## CsF4H2K (I422, No. 97)
DFT (PBE) results
mean electron mass: 0.53 m_e

## KO12P3Sn4 (R3c, No. 161)
DFT (PBE) results
remark: doubtful: the result may have an error that comes from the set-up or the analysis
mean electron mass: 3.13 m_e

## S3SeSn2 (Cm, No. 8), sheet, thickness of 2 layers
PBE+D3 results
remark: doubtful
mean electron mass: 0.38 m_e

## YCl3 (C2/m), sheet, 1 layer
PBE+D3(BJ) results
mean electron mass: 1.69 m_e

## GeLiO5Ta (Pnma, No. 62)
mBJ results
remark: doubtful
mean electron mass: 1.55 m_e

## GaSe (P-6m2, No. 187), sheet, thickness of 2 layers
PBE+D3(BJ) results
mean electron mass: 0.14 m_e

## AlAsGa2P2 (Imm2, No. 44)
DFT (PBE) results
remark: doubtful
mean electron mass: 0.33 m_e

## Al3P4Y (Cm, No. 8)
SCAN results
mean electron mass: 0.61 m_e

## MgN8Si4Zn3 (P1, No. 1)
DFT (PBE) results
mean electron mass: 0.34 m_e

## HfIN (R-3m, No. 166), sheet, number of layers: 1
DFT-LDA results
mean electron mass: 0.75 m_e

## Ga4TeSe3 (P2/m)
r2SCAN+D3(BJ) results
remark: doubtful
mean electron mass: 0.21 m_e

## SnGeS2Se2 (Pm)
PBE+D3(BJ) results
remark: doubtful: the gap is so narrow that the bands may be inverted
mean electron mass: 0.41 m_e